When AgW2Te4 in No. 156 is calculated with rev-vdW-DF2, the ΔE_f is 0.1 eV per atom.

We ran revTPSS on Y2BiC2 in I4/mmm (remark: doubtful: it includes the strain energy of another functional's geometry) and found that its ΔE_f is 0.2 eV per atom.